Calculated properties

When TaCoGa2 (P4/mmm) is calculated with r2SCAN, the hyperbolic spectral bandwidth Δ(ħω) is 0.00 eV and the absorptive part ε2 of the interband dielectric function averaged from 800 to 2500 nm is 39.
We ran r2SCAN on hexagonal Nb12P7 (P-6, #174) and found that its hyperbolic spectral bandwidth Δ(ħω) is 0.00 eV and its absorptive part ε2 of the interband dielectric function averaged from 800 to 2500 nm is 55.
When tetragonal Y2Ir3AuSi4 (P-4m2, #115) is calculated with r2SCAN, the hyperbolic spectral bandwidth Δ(ħω) is 0.00 eV and the absorptive part ε2 of the interband dielectric function averaged from 800 to 2500 nm is 39.
We ran r2SCAN on orthorhombic Ca3Ag3P (Cmcm, #63) and found that its hyperbolic spectral bandwidth Δ(ħω) is 0.38 eV and its absorptive part ε2 of the interband dielectric function averaged from 800 to 2500 nm is 21.
When tetragonal ScAg2Bi (P4/mmm, #123) is calculated with r2SCAN, the hyperbolic spectral bandwidth Δ(ħω) is 0.00 eV and the absorptive part ε2 of the interband dielectric function averaged from 800 to 2500 nm is 27.
We ran r2SCAN on monoclinic Sr2Zn4Ga (P2_1/m, #11) and found that its hyperbolic spectral bandwidth Δ(ħω) is 0.00 eV and its absorptive part ε2 of the interband dielectric function averaged from 800 to 2500 nm is 48.
When monoclinic Y2RhCu (P2_1/m, #11) is calculated with r2SCAN, the hyperbolic spectral bandwidth Δ(ħω) is 0.00 eV and the absorptive part ε2 of the interband dielectric function averaged from 800 to 2500 nm is 30.
We ran r2SCAN on tetragonal Mg2Ir (I4/mcm, #140) and found that its hyperbolic spectral bandwidth Δ(ħω) is 0.00 eV and its absorptive part ε2 of the interband dielectric function averaged from 800 to 2500 nm is 12.
When ScZr6Zn (Amm2) is calculated with r2SCAN, the hyperbolic spectral bandwidth Δ(ħω) is 0.00 eV and the absorptive part ε2 of the interband dielectric function averaged from 800 to 2500 nm is 55.
When BaGa2Al2 (I4/mmm) is calculated with r2SCAN, the hyperbolic spectral bandwidth Δ(ħω) is 0.00 eV and the absorptive part ε2 of the interband dielectric function averaged from 800 to 2500 nm is 26.
When orthorhombic YRh5P2 (Immm, #71) is calculated with r2SCAN, the hyperbolic spectral bandwidth Δ(ħω) is 0.00 eV and the absorptive part ε2 of the interband dielectric function averaged from 800 to 2500 nm is 38.
We ran r2SCAN on TiRhZn (P-3m1) and found that its hyperbolic spectral bandwidth Δ(ħω) is 0.00 eV and its absorptive part ε2 of the interband dielectric function averaged from 800 to 2500 nm is 39.